{"formula": "acetone adsorbed on bare θ-TaN(0001), ending in Ta", "case": "non-dissociative adsorption, θ = 1.12 nm⁻²", "xc": "r2SCAN+rVV10", "remark": "the surface is metastable, as it has a lower form", "distortion energy of the surface on adsorption [eV]": 0.10, "deformation energy of the adsorbate [eV]": 3.53, "ΔE_int of the deformed adsorbate and slab [eV]": -6.73, "nonlocal dispersion contribution to the adsorption energy [eV]": -0.44}
{"formula": "hexagonal Ru", "sg": "No. 194", "case": "P randomly substituted for Ru, 3.1 defects per 100 lattice sites", "xc": "GGA-PBEsol", "ρ [g/cc]": 12.4, "relative volume difference from the pristine crystal with the same number of sites (uncertain by 0.5 percentage points or more) [%]": -0.3}
{"formula": "In-Ga-Zn oxide (amorphous, 4:1:1 metal atomic ratio)", "case": "O atom (bonded to 3 In; 2.81 Å from the defect) at an O vacancy (charge 0; the missing O was bonded to 3 In; nearest metals In at 1.5 Å, In at 1.9 Å, In at 2.9 Å, In at 3.5 Å and In at 3.7 Å)", "xc": "r²SCAN", "remark": "such values missed their lab check; a learned potential made the glass; the structure isn't a minimum in HSE06", "¹⁷O quadrupolar coupling constant C_Q [MHz]": 5.76, "quadrupolar asymmetry parameter ηQ": 0.14}
{"formula": "wurtzite Al0.75Sc0.25N doped with 8.33% La on the cation sites", "case": "film orientation (0001), +1% biaxial strain, Al32Sc12La4N48 simulation cell, one quasi-random structure", "xc": "r²SCAN", "remark": "not checked against measurements", "static k value perpendicular to the c-axis at fixed strain": 10.98, "clamped static relative permittivity along the c axis": 15.33}
{"formula": "amorphous InGaZnO4", "case": "O atom (neighbours Ga at 1.88 Å (which has 4 O), Zn at 2.02 Å (3 O), Zn at 2.06 Å (5 O), In at 2.34 Å (3 O); 2.62 Å from the defect) at an O vacancy (charge 0; the missing O was bonded to 1 In, 1 Ga and 1 Zn; nearest metals In at 1.6 Å, Ga at 1.6 Å, Zn at 2.7 Å, Zn at 3.1 Å and Ga at 3.4 Å)", "xc": "r²SCAN", "remark": "not checked against measurements; a learned potential made the glass; with the core hole its sign may differ", "initial-state O 1s binding energy relative to the average for oxygen in the defect-free film [eV]": 0.52, "initial-state ΔBE(O 1s) vs. the same atom without the defect [eV]": 0.62}
{"formula": "reaction Ti(HN(CH3)2)(NH2)(Cp)* → Ti(NH2)(Cp)* + HN(CH3)2* on N/Ti-terminated TiN(100)", "xc": "harmonic transition-state theory on r2SCAN+rVV10//rev-vdW-DF2", "remark": "the same calculation in rev-vdW-DF2 missed its lab check on barriers", "log10 of the forward rate constant in s⁻¹ at 200 °C": 11.1, "log10 of the forward rate constant in s⁻¹ at 300 °C": 11.6, "log10 of the forward rate constant in s⁻¹ at 400 °C": 11.9, "log10 kb (s⁻¹ per site, unit coverages) at 300 °C": 7.2}
{"formula": "amorphous In-Ga-Zn oxide (In:Ga:Zn = 2:1:1)", "case": "In atom (with a share of the trapped electrons; neighbours O at 2.11, 2.12 and 2.21 Å; nearest metal Zn at 2.66 Å; 4.05 Å from the defect) at interstitial H (charge -1; as a hydroxyl; nearest metals Zn at 2.5 Å, Zn at 2.6 Å, In at 2.6 Å, In at 2.8 Å and Ga at 2.8 Å)", "xc": "LAK on r2SCAN geometries", "remark": "such values missed their lab check, which had only other elements; a learned potential made the glass; metals trap two of the electrons, and in HSE06 such forms are almost never as stable as charge +1; includes a lasting rearrangement of the glass; the sign means little, as η is near 1", "C_Q(¹¹⁵In) [MHz]": 320, "quadrupolar asymmetry parameter ηQ": 0.96}
{"formula": "adsorbed CoH(PF3)4 on Co/Si-terminated CoSi(100)", "xc": "detailed balance with unit sticking on r2SCAN+rVV10//rev-vdW-DF2", "remark": "the same calculation in rev-vdW-DF2 missed its lab check on binding energies; the slab's lower magnetic state isn't used", "log10(kd/s⁻¹) for desorption at 200 °C": 8.9, "log10(kd/s⁻¹) for desorption at 300 °C": 10.4, "log10(kd/s⁻¹) for desorption at 400 °C": 11.4}